DFT results

optB86b-vdW predicts that CoRuNi2Si2 (space group Pmn2_1) has a net magnetic moment μ of 0.17 Bohr magnetons per atom. rev-vdW-DF2 gives V_Zr× (site 2 of 3) in Zr3Ta2AlC2 (space group P3m1) (32-site supercell, all Δμ = 0 relative to the elemental phases) (remark: doubtful: it includes the strain energy of another functional's geometry) a defect formation enthalpy ΔH_f of 5.38 eV. r2SCAN+D3(BJ) gives Ge2SnN4 (space group R3m) (remark: doubtful: it includes the strain energy of another functional's geometry) a ΔH_f of -0.03 eV per atom. DFT-r2SCAN gives LaAu2AgAl2 (space group P-3m1) a volume per atom of 20.5 Å^3/atom.